As2GaK2Na (Ibam), under biaxial strain of -1% in the (001) plane | DFT-PBEsol | maximum distance from Na to its first-shell neighbors: 3.415 Å | out-of-plane strain normal to (001): 0.526 %
alpha-sodium vanadium trioxide, under biaxial strain of +1% in the (001) plane | DFT-PBE | maximum distance from Na to its first-shell neighbors: 2.712 Å | out-of-plane strain normal to (001): -0.458 %
Hf2LaNaO6 (Amm2), pressure: 2 GPa | DFT-PBE | maximum distance from Na to its first-shell neighbors: 2.518 Å | volume change: -1.351 %
Ga4Na9 (Cmcm), pressure: 1 GPa | DFT (r2SCAN) | maximum distance from Na to its first-shell neighbors: 3.852 Å | volume change: -5.191 %
NaFeF3 (Cmcm), +1% biaxial strain in the (010) plane | DFT-PBE | maximum distance from Na to its first-shell neighbors: 2.623 Å
NaYIr5Ag5 (Cmm2), at 6 GPa | DFT-PBEsol | maximum distance from Na to its first-shell neighbors: 2.946 Å | volume change: -4.158 %
ordered Na0.5Li0.5Ta0.5Nb0.5O3 (C2), under biaxial strain of -2% in the (100) plane | DFT-PBE | maximum distance from Na to its first-shell neighbors: 2.480 Å | out-of-plane strain normal to (100): 0.932 %
LuNaO6Ti2 (Amm2), pressure: 7.5 GPa | DFT-PBE | maximum distance from Na to its first-shell neighbors: 2.691 Å | volume change: -5.414 %
NaSSeTi (Pmm2), under biaxial strain of +3% in the (001) plane | DFT (LDA) | maximum distance from Na to its first-shell neighbors: 2.802 Å | out-of-plane strain normal to (001): -3.425 %
NaFeMnO4 (Imma), -0.75% uniaxial strain along [001] | DFT-PBE | maximum distance from Na to its first-shell neighbors: 2.174 Å | mean ε_trans: 0.314 %
Na2TeO3 (Pma2), -0.75% uniaxial strain along [100] | DFT-PBEsol | maximum distance from Na to its first-shell neighbors: 2.488 Å | mean ε_trans: 0.189 %
C2NaO6Y (C2), uniaxial [100] strain of +1.6% | DFT-PBE | maximum distance from Na to its first-shell neighbors: 2.631 Å | mean ε_trans: -0.373 %